Compound; Case; Method; Remark; Binding energy against the free atom (positive if bound) [eV]
single In adatom on the adsorbate-free W-terminated WC(0001) face; prior to any reaction with the substrate; DFT (PBEsol); the same calculation in r2SCAN+rVV10 missed its lab check; 2.95
a single In adatom on bare TiC(100); unreacted with the surface; r2SCAN+rVV10; this method missed its lab check; 2.30
single Fe adatom on uncoated MgO(100); prior to any reaction with the substrate; DFT (PBEsol); the same calculation in r2SCAN+rVV10 missed its lab check; 1.67
a single Ir adatom on bare Ge(100), with buckled dimers (p(2×2)); including any reaction with the surface; r2SCAN+rVV10; "this method missed its lab check; may include a change of the surface itself; an atom lies within the surface; it reacts with the surface, and a lower structure may well be missing"; 6.85
a single Fe adatom on Rh(111); unreacted with the surface; r2SCAN+rVV10; "this method missed its lab check; the slab's magnetism may be an artefact"; 4.27
a single Nb adatom on bare GaN(10-10); unreacted with the surface; HSE06+D3(BJ)//r2SCAN+rVV10; "the same calculation in r2SCAN+rVV10 missed its lab check; the intact adatom is only metastable"; 4.67
one Pd atom adsorbed on F-covered TiN(111) (1 ML F at the positions of the next N plane); prior to any reaction with the substrate; r2SCAN+rVV10; "this method missed its lab check; an idealized termination"; 1.11
one Re atom on the otherwise adsorbate-free, distorted (100) surface of cubic TaN; prior to any reaction with the substrate; r2SCAN+rVV10; "this method missed its lab check; rests on an intact structure that is metastable against reacting with the surface; the slab's magnetism may be an artefact; a soft, vacancy-free slab, unlike the real crystal"; 4.25